Computed values

Calculations on cubic Gd4Ru3Pd (Im-3m, No. 229) with DFT-r2SCAN yield a largest atomic magnetic moment of 7.11 μB, a saturation magnetization of 2.03 T, a modulus of the electron spin polarization P(E_F) of 0.0 % and an energy change from FM to the most stable non-FM ordering of 11 meV per magnetic atom.
With VASP (PBEsol), we obtain for Nb-doped WS2 (10^20.7 cm⁻³) grown at 1100 °C with an anion share of 0.75 a base-10 logarithm of the hole concentration per cm³ of 20.70, an acceptor transition level relative to the VBM of 0.110 eV and a chemical-potential supersaturation of -0.162 eV.
Calculations on SnS, doped with 10^19 cm⁻³ Li, grown at 400 °C with anion share 1 and 10^−2.5 bar of hydrogen, annealed at 275 °C with our DFT code (r²SCAN) (remark: hydrogen from H2 or its compound with the anion, whichever gives it the lower chemical potential; in holes, at the solubility limit) yield a log10 of the doping limit per cubic centimeter of 20.37.
With r²SCAN+rVV10, we obtain for trigonal Pb3Br2F4 (P-3m1, No. 164) a total magnetic moment per atom of 0.00 μ_B/atom.
With DFT-r2SCAN, we obtain for tetragonal CaRuP (P4/nmm, No. 129) a total magnetic moment per atom of 0.00 μ_B/atom.
Measurements on Cs2HfCl6 (Fm-3m) find a density of 3.9 g/cm³ (single crystal). Calculations on vacancy-ordered double perovskite Cs2HfCl6 with r²SCAN+rVV10 yield a ρ of 4.00 g/cc, an E_hull (compound itself excluded from the hull) of -76 meV atom⁻¹ and an atomization energy per atom of 4.20 eV/atom.
With r²SCAN+rVV10, we obtain for orthorhombic CsTl2I3 (Immm, No. 71) a total magnetic moment per atom of 0.00 μ_B/atom.
With our DFT code (PBEsol), we obtain for GaN: GaN with 1 C and 3 F added, in charge state −1, structure 139cd3 an E − E_initial of -2.59 eV.